DFT results

| compound | space group | case | method | substitution energy [eV] |
|---|---|---|---|---|
| TiTa$_3$Co$_8$ | No. 115 | substitutional Sc on the Ta site ($\mathrm{Sc_{Ta}}$) (next to 12 Co and 4 Ta), substitution level 1/6 | DFT-PBEsol | -0.10 |